With r2SCAN meta-GGA, we obtain for a Be atom occupying an Y lattice site (Be_{Y}) in cubic Y2O3 (site 8a, first coordination shell 6 × O, average site–O distance 2.28 Å) (remark: this charge state isn't settled) a m_loc(Be), q = +2, PAW-sphere projection of -0.01 Bohr magnetons.
With r2SCAN meta-GGA, we obtain for a Be atom occupying a Zr lattice site (Be_{Zr}) in ZrO2 (P42/nmc) (remark: the spin is unsure; this charge state isn't settled) a m_loc(Be), q = +4, PAW-sphere projection of 0.00 Bohr magnetons and a m_loc(Be), q = +3, PAW-sphere projection of -0.01 Bohr magnetons.